| Formula | Symmetry | System | Theory | Remark | Result |
|---|---|---|---|---|---|
| initially bare Mo(100), then modified (added F: 20.2 per nm²) | - | recoil ejection of F from the surface, kick along the outward normal to the F atom, which has 1 F-Mo bond to the surface and is outermost, 0.79 nm² cell at 0 K, one trajectory after a recoil of 6.081 eV | r2SCAN molecular dynamics | - | largest force drawing F back toward the surface 3.46 eV/Å; F height change z − z0 at the peak restoring force 0.62 Å; polar emission angle as the F comes clear of the surface 29 °; lateral kinetic energy of the F atom as it clears the surface 0.33 eV; kinetic energy in the slab upon escape of the fluorine atom 0.39 eV; greatest atomic displacement in the substrate at the instant the recoiling F escapes 0.28 Å |
| α-quartz silicon dioxide | - | zirconium-zirconium pair (ZrSi–ZrSi), charge +1, spin 1/2, about C1 symmetry, nucleus: Si with 4 O at 1.60 to 1.62 Å, 3.26 Å from the atom with the most spin | DD-PBE0 on HSE06 geometries | the isotropic part lacks core polarization | isotropic ²⁹Si hyperfine parameter A_iso 1.37 MHz; axial spin-dipolar term b of the ²⁹Si A-tensor (A∥ = a_iso + 2b) -0.45 MHz |
| ZnInGaO4 | R3m | Sc on Ga's site, ordered model, neutral, 1e20 defects/cm³, 300 K, relaxation-time approximation | r2SCAN + T-matrix and Boltzmann transport | this method missed its lab check; the real, disordered material conducts heat much less well | mean free path below which phonons carry 50% of the heat 150 nm |
| monoclinic HfO2(001) hydroxylated to 7.6 bridged OH groups/nm² | - | N atom (in C8H25N4Sn; bonded to 2 C and Sn, and to Hf of the surface) of reacted Sn(NMe2)4 (turned into C8H25N4Sn (with H from the slab, on Hf and O)), coverage 0.95 per nm² | r2SCAN ΔSCF on r2SCAN+rVV10 geometries | its lab check passed, but had no case like this; other products may be lower | N 1s binding energy (referenced to the vacuum level of the adsorbate-free surface, calibrated to one measured line) 403.28 eV |